## B5P2AsSb2 (space group Imm2, #44)
r2SCAN+SOC results
electron effective mass m*: 0.38 m₀

## ordered Sn0.5Ge0.5S0.5Te0.5 (space group Pm, #6), two-dimensional crystal, 2 ML
r2SCAN+rVV10 results
electron effective mass m*: 0.19 m₀